Compound & Symmetry & System & Method & Remark & Result \\
\hline
Fe-Co-Pt-Ni compound Fe5Co5PtNi & Imm2, #44 & (001) biaxial strain, ε = +1% & DFT (PBEsol) & - & V/N 11.4 Å3/atom \\
Zn3CdS2Se2 & R-3m, #166 & - & MACE-MPA-0 (machine-learned potential) & - & lowest ω_opt(Γ) (< 0 if imaginary) 23.03 cm⁻¹ \\
MgCu2ZnO4 (magnesium copper zinc oxide) & C2, #5 & - & r2SCAN meta-GGA & - & V/N 10.9 Å3/atom \\
Mo3SSe5 & Cm & +0.75% biaxial strain in the (001) plane & r2SCAN+D3(BJ) & - & reciprocal of the direction-averaged inverse hole effective mass 0.889 mₑ; E_strain 0.700 meV/atom; mean in-plane normal stress in the tension-positive convention 0.899 GPa \\
Ti-Ta-Fe-Co compound TiTaFeCo & F-43m, #216 & - & r2SCAN meta-GGA & - & V/N 13.8 Å3/atom \\
NaCaIrH6 (sodium calcium iridium hydride) & P4/nmm, #129 & (001) biaxial strain, ε = +1.6% & r2SCAN meta-GGA & - & V/N 10.8 Å3/atom \\
Co-Al compound CoAl8 & I4/mmm, #139 & - & WC & - & near-Fermi-level density of states (DOS, window half-width ≈ 0.2 eV) 0.542 states/eV per atom \\
Cs2SrTe2 (cesium strontium telluride) & Ibam, #72 & - & HSE06 hybrid DFT & - & E_form -1.40 eV per atom \\
Tl2NiSnTe4 (thallium nickel tin telluride) & I-42m, #121 & - & r2SCAN meta-GGA & - & E_form -0.21 eV per atom \\
CBr3F3Ge & C2/m & at 4 GPa & HSE06+D3 & - & calculated Eg 4.63 eV \\
Ba-Sn compound BaSn6 & Cmcm, #63 & - & DFT (PBEsol) & - & near-Fermi-level density of states (DOS, window half-width ≈ 0.4 eV) 0.350 states/eV per atom \\
C2H4N2Te2 & P2_1/c, #14 & - & HSE06+D3 & doubtful & reciprocal of the direction-averaged inverse hole effective mass 1.069 mₑ \\
Mg3Cd2ZnO6 & P3m1 & - & DFT (PBEsol) & - & lowest ω_opt(Γ) (< 0 if imaginary) 32.78 cm⁻¹ \\
C2H6Cd & P2_1/c, #14 & - & r2SCAN+D3(BJ) & - & calculated min. direct gap 4.204 eV \\
SnBi2ZrO6 & R3 & +4.5% shear strain between [0001] and [1-100] & MACE-MPA-0 (machine-learned potential) & - & E_strain 1.759 meV/atom; shear component of the stress tensor 0.784 GPa \\
Ta8Ru3Zn & P4/mmm & - & HSE06 hybrid DFT & - & bulk modulus K 236 GPa \\
YPdAs2 (yttrium palladium arsenide) & P4/nmm, #129 & - & HSE06 hybrid DFT & - & near-Fermi-level density of states (DOS, window half-width ≈ 0.2 eV) 0.549 states/eV per atom \\
Na2Ta2Se3S & P3m1 & +2% biaxial strain in the (0001) plane & DFT (PBEsol) & - & reciprocal of the direction-averaged inverse hole effective mass 0.695 mₑ; E_strain 7.714 meV/atom; mean in-plane normal stress in the tension-positive convention 3.266 GPa \\
TiMoGe (titanium molybdenum germanide) & Pnma, #62 & at 7.5 GPa & r2SCAN meta-GGA & - & near-Fermi-level density of states (DOS, window half-width ≈ 0.4 eV) 0.480 states/eV per atom \\
InSeO3F & P-1, #2 & - & DFT (PBEsol) & - & V/N 14.2 Å3/atom \\
Cs2AuAs (cesium gold arsenide) & Cmcm, #63 & - & PET-OMat-S (machine-learned potential) & - & Voigt–Reuss–Hill shear modulus 3.95 GPa; Hill-averaged Young's modulus 10.79 GPa; νH 0.366; longitudinal wave speed cL in a polycrystal 1.804 km/s; shear sound speed (polycrystalline) 0.829 km/s; elastic Debye temperature θD 82.11 K \\
Rh-Cu compound RhCu & Pm-3m, #221 & - & HSE06 hybrid DFT & doubtful: it includes the strain energy of another functional's geometry & E_form 0.10 eV per atom \\
Ag2HgGeSe4 & Pmn2_1, #31 & - & r2SCAN meta-GGA & - & V/N 26.6 Å3/atom \\
RbAgF6 (rubidium silver fluoride) & R-3, #148 & - & DFT-LDA & doubtful: it includes the strain energy of another functional's geometry & E_form -1.50 eV per atom \\
PdNi2InSb (palladium nickel indium antimonide) & P3m1, #156 & - & MACE-MPA-0 (machine-learned potential) & - & E_form -0.26 eV per atom \\
SnPtS4 (tin platinum sulfide) & C2/m, #12 & - & SCAN+rVV10 & - & V/N 20.8 Å3/atom \\
Tl3GaAlSb5 (thallium gallium aluminum antimonide) & Imm2, #44 & same cell size and shape as In3GaAlSb5 & OFR2 & - & calculated Eg 0.00 eV \\
Rb2TeCl4Br2 & I4/mmm, #139 & ε_[110] = +0.8%, uniaxial & RS-DDH & - & calculated Eg 3.87 eV \\
Ni-Ru-Cu compound NiRuCu3 & Imm2, #44 & applied [010]–[100] shear of +3.38% & SCAN+rVV10 & - & near-Fermi-level density of states (DOS, window half-width ≈ 0.2 eV) 0.870 states/eV per atom \\
BaAsF & Cmcm, #63 & - & DFT-LDA & doubtful: the k-mesh, or the interpolation on it, may be too coarse & near-Fermi-level density of states (DOS, window half-width ≈ 0.2 eV) 0.177 states/eV per atom \\
W3MoO12 (tungsten molybdenum oxide) & Pmmm, #47 & (010) biaxial strain, ε = +1.6% & r2SCAN meta-GGA & - & longest W–X distance (X = first-shell neighbor) 1.933 Å; ε⊥ (normal to the (010) plane) -1.224 % \\
MgPb4S5 (magnesium lead sulfide) & R-3m, #166 & -1.5% strain along [11-20], no Poisson relaxation & r2SCAN meta-GGA & - & E_strain 1.767 meV/atom; axial stress under uniaxial loading (tensile positive) -1.476 GPa \\